| crystal | system | functional | remark | result |
|---|---|---|---|---|
| Ru(CH2CHCHCH2)* → Ru(CH2CHCHCH)* + H* on Ru(10-15) | - | rev-vdW-DF2 | - | transition-state C–H bond length for the bond being broken 1.58 Å; imaginary frequency of the transition state (magnitude, rigid slab) 836 cm⁻¹; transition-state net Bader charge of the adsorbate -0.40 e; ZPE correction to the forward barrier -0.14 eV |
| elementary step CH3O* + * → HCHO* + H* on tetragonal MoSi2(112) with Si termination | - | rev-vdW-DF2 | - | transition-state C–H bond length for the bond being broken 2.00 Å; imaginary frequency of the transition state (magnitude, rigid slab) 561 cm⁻¹; transition-state net Bader charge of the adsorbate -0.92 e; ZPE correction to the forward barrier -0.19 eV |
| the reaction CH3CHCH3* → CH3CHCH2* + H* on Si-terminated C54-TiSi2(111) | - | rev-vdW-DF2 | - | transition-state C–H bond length for the bond being broken 1.86 Å; imaginary frequency of the transition state (magnitude, rigid slab) 338 cm⁻¹; transition-state net Bader charge of the adsorbate -1.27 e; ZPE correction to the forward barrier -0.15 eV |
| the reaction CH3CHCH2* → CH2CHCH2* + H* on Si-terminated IrSi(011) (axes b < a < c) | - | rev-vdW-DF2 | - | transition-state C–H bond length for the bond being broken 1.31 Å; imaginary frequency of the transition state (magnitude, rigid slab) 332 cm⁻¹; transition-state net Bader charge of the adsorbate -0.24 e; ZPE correction to the forward barrier -0.14 eV |
| the reaction Ti(C6H6)2* → Ti(cyclo[CCHCHCHCHCH])(C6H6)* + H* on Al-terminated Al3Ti(110) | - | rev-vdW-DF2 | the barrier may be too low, as DFT didn't follow the whole path | transition-state C–H bond length for the bond being broken 1.49 Å; imaginary frequency of the transition state (magnitude, rigid slab) 854 cm⁻¹; transition-state net Bader charge of the adsorbate -0.48 e; ZPE correction to the forward barrier -0.16 eV |
| conversion of the ring species cyclo[CH2CHCHCH2CHCHCHCH]* to cyclo[CH2CHCHCHCHCHCHCH]* with release of H* onto Cu(111) | - | rev-vdW-DF2 | - | transition-state C–H bond length for the bond being broken 1.61 Å; imaginary frequency of the transition state (magnitude, rigid slab) 959 cm⁻¹; transition-state net Bader charge of the adsorbate -0.29 e; ZPE correction to the forward barrier -0.19 eV |
| the reaction CH3CCH* → CH3CC* + H* on Ir(111) | - | rev-vdW-DF2 | - | transition-state C–H bond length for the bond being broken 1.43 Å; imaginary frequency of the transition state (magnitude, rigid slab) 794 cm⁻¹; transition-state net Bader charge of the adsorbate -0.22 e; ZPE correction to the forward barrier -0.16 eV |
| reaction Mo((CH3)3CN)2(N(CH3)2)2* → Mo(CH3C(CH2)(CH3)N)((CH3)3CN)(N(CH3)2)2* + H* on Mo(110) precovered with 14.3 Zn per nm² | surface cell area 1.75 nm² | rev-vdW-DF2 | - | transition-state C–H bond length for the bond being broken 1.74 Å; imaginary frequency of the transition state (magnitude, rigid slab) 1097 cm⁻¹; transition-state net Bader charge of the adsorbate -0.66 e; ZPE correction to the forward barrier -0.24 eV |
| CH3C(CH2)NC(a) → CH2C(CH2)NC(a) + H(a) on NiSi(111)-Ni/Si | - | rev-vdW-DF2 | the barrier may be far too high, as the path may not begin at the reactant's lowest pose | transition-state C–H bond length for the bond being broken 1.55 Å; imaginary frequency of the transition state (magnitude, rigid slab) 816 cm⁻¹; transition-state net Bader charge of the adsorbate -2.24 e; ZPE correction to the forward barrier -0.16 eV |
| reaction Rh(acac)3* → Rh(CH3C(O)CHC(CH2)O)(acac)2* + H* on Rh(111) precovered with 0.6 acac per nm² | 1.57 nm² cell, acac: acetylacetonate | rev-vdW-DF2 | - | transition-state C–H bond length for the bond being broken 1.40 Å; imaginary frequency of the transition state (magnitude, rigid slab) 686 cm⁻¹; transition-state net Bader charge of the adsorbate -0.69 e; ZPE correction to the forward barrier -0.13 eV |
| CH3C(O)O* → CH2C(O)O* + H* on Co(0001) | - | rev-vdW-DF2 | - | transition-state C–H bond length for the bond being broken 1.55 Å; imaginary frequency of the transition state (magnitude, rigid slab) 759 cm⁻¹; transition-state net Bader charge of the adsorbate -1.02 e; ZPE correction to the forward barrier -0.19 eV |
| the reaction CH2N* → HCN* + H* on Si-terminated NiSi2(111) | - | rev-vdW-DF2 | the barrier may be too low, as DFT didn't follow the whole path | transition-state C–H bond length for the bond being broken 2.07 Å; imaginary frequency of the transition state (magnitude, rigid slab) 299 cm⁻¹; transition-state net Bader charge of the adsorbate -0.90 e; ZPE correction to the forward barrier -0.18 eV |
| reaction Ni(EtCp)* + O* → Ni(cyclo[C(CHCH3)CHCHCHCH])* + OH* on Ni(111) | - | rev-vdW-DF2 | the barrier may be too low, as DFT didn't follow the whole path | transition-state C–H bond length for the bond being broken 1.45 Å; H-O bond length in the transition state (forming bond) 1.15 Å; imaginary frequency of the transition state (magnitude, rigid slab) 1067 cm⁻¹; transition-state net Bader charge of the adsorbate -0.48 e; ZPE correction to the forward barrier -0.16 eV |
| reaction iPr-amd* → CH3CH(CH2)NC(CH3)NCH(CH3)CH3* + H* on Co/Si-terminated CoSi(100) | iPr-amd: N,N'-diisopropylacetamidinate | rev-vdW-DF2 | - | transition-state C–H bond length for the bond being broken 1.64 Å; imaginary frequency of the transition state (magnitude, rigid slab) 561 cm⁻¹; transition-state net Bader charge of the adsorbate -1.00 e; ZPE correction to the forward barrier -0.14 eV |
| CH3CHCH2(a) → CH3CHCH(a) + H(a) on NiAl(110)-Al/Ni | - | rev-vdW-DF2 | - | transition-state C–H bond length for the bond being broken 1.78 Å; imaginary frequency of the transition state (magnitude, rigid slab) 716 cm⁻¹; transition-state net Bader charge of the adsorbate -0.71 e; ZPE correction to the forward barrier -0.17 eV |
| reaction Sc(N(CH3)2)* → Sc(CH3NCH2)* + H* on Al/Sc-terminated Al3Sc(111) | - | rev-vdW-DF2 | - | transition-state C–H bond length for the bond being broken 1.86 Å; imaginary frequency of the transition state (magnitude, rigid slab) 175 cm⁻¹; transition-state net Bader charge of the adsorbate -0.03 e; ZPE correction to the forward barrier -0.16 eV |
| the reaction CHNH* → CNH* + H* on Al/Ir-terminated IrAl(110) | - | rev-vdW-DF2 | - | transition-state C–H bond length for the bond being broken 1.44 Å; imaginary frequency of the transition state (magnitude, rigid slab) 713 cm⁻¹; transition-state net Bader charge of the adsorbate -0.74 e; ZPE correction to the forward barrier -0.17 eV |
| loss of one H atom from adsorbed CH3C(CH3)NCH to the surface, forming CH3C(CH2)NCH* and H*, on Si-terminated CoSi2(111) | - | rev-vdW-DF2 | - | transition-state C–H bond length for the bond being broken 1.66 Å; imaginary frequency of the transition state (magnitude, rigid slab) 1016 cm⁻¹; transition-state net Bader charge of the adsorbate -1.32 e; ZPE correction to the forward barrier -0.20 eV |
| Ti(CH3)2(a) → Ti(CH2)(CH3)(a) + H(a) on TiN(100)-N/Ti | - | rev-vdW-DF2 | the barrier may be too low, as DFT didn't follow the whole path | transition-state C–H bond length for the bond being broken 1.61 Å; imaginary frequency of the transition state (magnitude, rigid slab) 994 cm⁻¹; transition-state net Bader charge of the adsorbate -0.23 e; ZPE correction to the forward barrier -0.13 eV |
| loss of one H atom from adsorbed CH2N to the surface, forming HCN* and H*, on Al-terminated RuAl(100) | - | rev-vdW-DF2 | - | transition-state C–H bond length for the bond being broken 1.55 Å; imaginary frequency of the transition state (magnitude, rigid slab) 1349 cm⁻¹; transition-state net Bader charge of the adsorbate -2.52 e; ZPE correction to the forward barrier -0.20 eV |
| reaction Ni(dmap)* → Ni(CH3N(CH3)CH2C(CH3)O)* + H* on Ni-terminated δ-Ni2Si(100) (axes b < a < c) | dmap: 1-dimethylamino-2-propoxide | rev-vdW-DF2 | - | transition-state C–H bond length for the bond being broken 1.93 Å; imaginary frequency of the transition state (magnitude, rigid slab) 247 cm⁻¹; transition-state net Bader charge of the adsorbate -0.23 e; ZPE correction to the forward barrier -0.20 eV |